Calculated properties

crystal & case & theory & remark & result \\
\hline
thermal ALD of Mo on Mo(110) from MoCl4, then O2, then NH3 & doses: 10 Pa for 2 s then 100 Pa for 10 s then 100 Pa for 10 s, with 5 s purges & a mean-field microkinetic model on optB88-vdW//rev-vdW-DF2 (worse than guessing on published processes) & this model missed its lab check; saturation is unsure, as dense layers rebuild the surface; no growth of Mo, with solid MoO2 favoured; that may be false, as this functional puts deposition too far uphill & net number of Mo atoms deposited per unit area per cycle at 100 °C 0.00 atoms/nm²; net number of Mo atoms deposited per unit area per cycle at 200 °C 0.00 atoms/nm²; net number of Mo atoms deposited per unit area per cycle at 300 °C 0.00 atoms/nm²; net number of Mo atoms deposited per unit area per cycle at 400 °C 0.00 atoms/nm² \\
thermal ALD of Mo3Si on Si-terminated Mo3Si(110) from MoI4, then SiH3N(CH3)2 & doses: 10 Pa for 2 s then 100 Pa for 10 s, with 5 s purges & a mean-field microkinetic model on r2SCAN+rVV10//rev-vdW-DF2 (worse than guessing on published processes) & this model missed its lab check; growth from the precursor alone may be false; some by-products' volatility is assumed; saturation is unsure, as dense layers rebuild the surface; no growth of Mo3Si; that may be false, as this functional puts deposition too far uphill; not yet steady & net number of Mo atoms deposited per unit area per cycle at 100 °C 0.018 atoms/nm²; net number of Si atoms deposited per unit area per cycle at 100 °C 0.036 atoms/nm² \\
thermal ALD of MoSi2 on Si-terminated tetragonal MoSi2(112) from Mo(C6H6)2, then SiHCl3, then H2 & doses: 10 Pa for 2 s then 100 Pa for 10 s then 100 Pa for 10 s, with 5 s purges & a mean-field microkinetic model on optB88-vdW//rev-vdW-DF2 (worse than guessing on published processes) & this model missed its lab check; the model has no sink for the precursor's carbon, so any that stays limits growth; some by-products' volatility is assumed; self-limited growth, off the film's composition, with solid C favoured & net number of Mo atoms deposited per unit area per cycle at 400 °C 0.26 atoms/nm²; net number of Si atoms deposited per unit area per cycle at 400 °C 0.16 atoms/nm² \\